| Formula | System | Functional | Remark | Electric field across the film thickness (negative when opposing the polarisation) [MV/cm] |
|---|---|---|---|---|
| Pt(111)/w-Al0.67Sc0.33N(0001)/Pt(111) capacitor in short circuit | 8 cation planes thick, ordered alloy with zigzag chains of the rarer cation, fcc Pt strained to fit the film, abrupt single-domain model, with 1/3 N removed and 1/3 O added for each outermost cation at its top interface, polarized away from the top interface | RPBE on r2SCAN+rVV10 geometries | not checked against measurements | 1.0 |
| Ru/o-Hf0.5Zr0.5O2/Ru stack in short circuit ((111)-oriented Pca2_1 film, (0001)-oriented metal) | 6 cation planes thick, ordered alloy, hcp Ru strained to fit the film, abrupt single-domain model, polarization counted from cubic fluorite, with 1/2 O removed for each outermost cation at its top interface, polarized away from the top interface | r2SCAN+rVV10 | not checked against measurements | 2.7 |
| BaTiO3(001) thin-film capacitor (polar tetragonal P4mm phase) with TiC(001) electrodes at zero bias (short circuit) | 17 cation planes thick, ending in TiO2, rock-salt TiC strained to fit the film, abrupt single-domain model | RPBE on r2SCAN+rVV10 geometries | not checked against measurements; the electrode is strained by up to 8.2%; carriers spilled into the film in r2SCAN+rVV10, so barriers and fields reflect a pinned band edge, not the interface | -2.3 |
| W/o-Hf0.5Zr0.5O2/W stack in short circuit ((001)-oriented Pca2_1 film, (110)-oriented metal) | 8 cation planes thick, ordered alloy, bcc W strained to fit the film, abrupt single-domain model, polarization counted from cubic fluorite, with Ti in place of all the outermost cations at its top interface, polarized away from the top interface | RPBE on r2SCAN+rVV10 geometries | not checked against measurements | 0.8 |
| W/o-HfO2/W stack in short circuit ((001)-oriented Pca2_1 film, (110)-oriented metal) | 8 cation monolayers, bcc tungsten epitaxially strained to the film, atomically sharp interfaces, single domain, P measured from cubic fluorite | TASK on r2SCAN+rVV10 geometries | not checked against measurements | 1.8 |
| short-circuited TaN(111)/Ga0.67Sc0.33N(0001)/TaN(111) capacitor with a wurtzite film and Ta-terminated electrodes | 8 cation layers thick, ordered alloy with zigzag minority-cation chains, rock-salt TaN strained to match the film, single domain | PBEsol on r2SCAN+rVV10 geometries | not checked against measurements; the electrode is strained by up to 6.5%; an interface reacted | -3.8 |
| TaC/o-ZrO2/TaC stack in short circuit ((001)-oriented Pca2_1 film, Ta-terminated (111) electrodes) | 8-cation-layer film, NaCl-type TaC coherently strained to it, single domain, atomically abrupt interfaces, cubic fluorite as the polarization reference | r2SCAN+rVV10 | not checked against measurements | 3.2 |
| a shorted capacitor of wurtzite AlN (0001) between Mo(110) electrodes | 8 cation planes thick, bcc Mo strained to fit the film, abrupt single-domain model | r2SCAN+rVV10 | not checked against measurements | 3.6 |
| short-circuited Pd(001)/PbTiO3(001)/Pd(001) capacitor with a tetragonal P4mm film | 16 cation planes thick, ending in TiO2 below and PbO above, fcc Pd strained to fit the film, abrupt single-domain model, polarized away from the top interface | LDA on r2SCAN+rVV10 geometries | not checked against measurements; carriers spilled into the film in r2SCAN+rVV10, so barriers and fields reflect a pinned band edge, not the interface | -4.4 |
| a shorted capacitor of polar (Pca21) Hf0.5Zr0.5O2 (001) between Ta(110) electrodes | 8 cation planes thick, ordered alloy, bcc Ta strained to fit the film, abrupt single-domain model, polarization counted from cubic fluorite | LDA on r2SCAN+rVV10 geometries | not checked against measurements | 1.8 |
| short-circuited V(001)/BaTiO3(001)/V(001) capacitor with a tetragonal P4mm film | 17 cation planes thick, ending in BaO, bcc V strained to fit the film, abrupt single-domain model, polarity named as it started | PBEsol on r2SCAN+rVV10 geometries | not checked against measurements; the electrode is strained by up to 5.9%; the film lost most of its polarization as it relaxed; carriers spilled into the film in r2SCAN+rVV10, so barriers and fields reflect a pinned band edge, not the interface; rough, as the potential in the film isn't linear | -0.1 |
| P4mm KNbO3(001) ferroelectric capacitor with SrO-terminated SrMoO3(001) top and bottom electrodes in short circuit | 17 cation planes with NbO2 outermost, SrMoO3 (Pm-3m perovskite) strained to the film's in-plane cell, sharp-interface monodomain model | RPBE on r2SCAN+rVV10 geometries | not checked against measurements; sensitive to the k-mesh; carriers spilled into the film in r2SCAN+rVV10, so barriers and fields reflect a pinned band edge, not the interface; rough, as the potential in the film isn't linear | 0.0 |
| a shorted capacitor of tetragonal (P4mm) KNbO3 (001) between SrO-ended SrVO3(001) electrodes | 17 cation planes thick, ending in NbO2, cubic perovskite SrVO3 strained to fit the film, abrupt single-domain model | RPBE on r2SCAN+rVV10 geometries | not checked against measurements; sensitive to the k-mesh; carriers spilled into the film in r2SCAN+rVV10, so barriers and fields reflect a pinned band edge, not the interface | -0.4 |
| short-circuited MIM structure (insulator: wurtzite GaN(0001), electrodes: NiAl(110)) | 8 cation layers thick, CsCl-type NiAl strained to match the film, abrupt interfaces, single domain | RPBE on r2SCAN+rVV10 geometries | not checked against measurements; a band edge is near the Fermi level in r2SCAN+rVV10, so carriers may spill into the film | 4.3 |
| shorted capacitor of polar (Pca21) Hf0.5Zr0.5O2 (001) on W(110) and under Mo(110) | 8 cation planes thick, ordered alloy, bcc W and bcc Mo strained to fit the film, abrupt single-domain model, polarization counted from cubic fluorite, polarized away from the top interface | RPBE on r2SCAN+rVV10 geometries | not checked against measurements; sensitive to the k-mesh | 1.1 |
| a shorted capacitor of tetragonal (P4mm) BaTiO3 (001) between SrO-ended SrRuO3(001) electrodes | 17 cation planes thick, ending in TiO2, cubic perovskite SrRuO3 strained to fit the film, abrupt single-domain model, with Al in place of all the outermost cations at its top interface, polarized toward the top interface, reached by spontaneous reversal from the opposite polarity | RPBE on r2SCAN+rVV10 geometries | not checked against measurements; sensitive to spin | -0.2 |
| short-circuited TiN(111)/Al0.67Sc0.33N(0001)/TiN(111) capacitor with a wurtzite film and Ti-terminated electrodes | 8 cation planes thick, ordered alloy with zigzag chains of the rarer cation, rock-salt TiN strained to fit the film, abrupt single-domain model, with 1 N added for each outermost cation at its top interface, polarized away from the top interface | r2SCAN+rVV10 | not checked against measurements; the electrode is strained by up to 5.6%; an electrode reconstructed | -2.6 |
| LaNiO3(001)/Pca2_1-ZrO2(001)/LaNiO3(001) heterostructure in short circuit with LaO electrode termination at both interfaces | 8 cation planes thick, cubic perovskite LaNiO3 strained to fit the film, abrupt single-domain model, polarization counted from cubic fluorite | RPBE on r2SCAN+rVV10 geometries | not checked against measurements; the electrode is strained by up to 5.7%; an electrode reconstructed | -1.6 |
| a shorted capacitor of tetragonal (P4mm) BaTiO3 (001) between Fe(001) electrodes | 17 cation planes thick, ending in BaO, bcc Fe strained to fit the film, abrupt single-domain model | LDA on r2SCAN+rVV10 geometries | not checked against measurements; sensitive to the k-mesh; carriers spilled into the film in r2SCAN+rVV10, so barriers and fields reflect a pinned band edge, not the interface | 0.0 |
| short-circuited IrAl(001)/Al0.67Sc0.33N(0001)/IrAl(001) capacitor with a wurtzite film and Al-terminated electrodes | t = 8 cation layers, ordered zigzag chains of minority cations, IrAl (CsCl type) strained to film, monodomain, abrupt interfaces | PBEsol on r2SCAN+rVV10 geometries | not checked against measurements; the electrode is strained by up to 5.7%; a band edge may be pinned at the Fermi level | 6.4 |
| short-circuited IrO2(100)/AlN(0001)/IrO2(100) capacitor with a wurtzite film and O-terminated electrodes | 8 cation layers, rutile IrO2 strained to match the film, single-domain state | PBEsol on r2SCAN+rVV10 geometries | not checked against measurements; an electrode reconstructed; an interface reacted | -1.3 |
| a shorted capacitor of wurtzite Al0.75Sc0.25N (0001) between W(110) electrodes | 8 cation planes thick, ordered alloy with zigzag chains of the rarer cation, bcc W strained to fit the film, abrupt single-domain model | RPBE on r2SCAN+rVV10 geometries | not checked against measurements; the electrode is strained by up to 6.7% | 4.9 |
| a shorted capacitor of polar (Pca21) ZrO2 (001) between RhAl(110) electrodes | 8 cation planes thick, CsCl-type RhAl strained to fit the film, abrupt single-domain model, polarization counted from cubic fluorite | r2SCAN+rVV10 | not checked against measurements | 1.4 |
| polar o-phase (Pca21) Hf0.5Zr0.5O2 (111) layer between two grounded Au (111) contacts | film thickness 6 cation planes, chemically ordered alloy, face-centered cubic gold strained in-plane to match the film, atomically sharp interfaces, single-domain state, P measured from cubic fluorite | LDA on r2SCAN+rVV10 geometries | not checked against measurements; the electrode is strained by up to 7.2%; an electrode reconstructed | -2.3 |